DFT results

## SrCaAgSi3 (Fmmm)
DFT-r2SCAN results
unscreened plasma energy of free electrons: 1.81 eV
least unscreened plasma energy over polarisations: 1.43 eV
lowest plasmon: 12.98 eV
sunlight absorbed by an opaque piece: 59 %
daylight through a 10 nm film: 30 %
width of hyperbolic range: 0.00 eV

## Sr2Ca3Pd2 (C2/m)
DFT-r2SCAN results
unscreened plasma energy of free electrons: 2.44 eV
least unscreened plasma energy over polarisations: 2.21 eV
lowest plasmon: 6.37 eV
plasmonic quality −ε1/ε2 at 633 nm: 1.1
sunlight absorbed by an opaque piece: 37 %
daylight through a 10 nm film: 53 %

## Y2Zn12Ga5 (R-3m)
DFT-r2SCAN results
unscreened plasma energy of free electrons: 4.29 eV
least unscreened plasma energy over polarisations: 3.58 eV
lowest plasmon: 13.25 eV
plasmonic quality −ε1/ε2 at 633 nm: 0.30
sunlight absorbed by an opaque piece: 29 %
daylight through a 10 nm film: 11 %

## W5Mn (Cmmm)
DFT-r2SCAN results
unscreened plasma energy of free electrons: 5.27 eV
least unscreened plasma energy over polarisations: 4.80 eV
plasmonic quality −ε1/ε2 at 633 nm: 0.16
sunlight absorbed by an opaque piece: 36 %
daylight through a 10 nm film: 18 %
width of hyperbolic range: 0.00 eV

## Y3Ag4In2 (C2/m)
DFT-r2SCAN results
unscreened plasma energy of free electrons: 3.87 eV
least unscreened plasma energy over polarisations: 3.34 eV
lowest plasmon: 11.62 eV
plasmonic quality −ε1/ε2 at 633 nm: 0.63
sunlight absorbed by an opaque piece: 39 %
daylight through a 10 nm film: 43 %

## Sr2Au4GeSb3 (P-4m2)
r2SCAN+rVV10 results
unscreened plasma energy of free electrons: 3.41 eV
least unscreened plasma energy over polarisations: 3.16 eV
lowest plasmon: 12.17 eV
sunlight absorbed by an opaque piece: 46 %
daylight through a 10 nm film: 27 %
width of hyperbolic range: 0.00 eV

## Y8NTe4Se3 (R-3m)
r2SCAN+rVV10 results
unscreened plasma energy of free electrons: 2.25 eV
least unscreened plasma energy over polarisations: 1.34 eV
lowest plasmon: 16.09 eV
sunlight absorbed by an opaque piece: 55 %
daylight through a 10 nm film: 52 %
width of hyperbolic range: 0.00 eV

## MgTiPtGa (F-43m)
DFT-r2SCAN results
unscreened plasma energy of free electrons: 4.34 eV
lowest plasmon: 14.26 eV
sunlight absorbed by an opaque piece: 46 %
daylight through a 10 nm film: 34 %
mean interband ε2 from 800 to 2500 nm: 29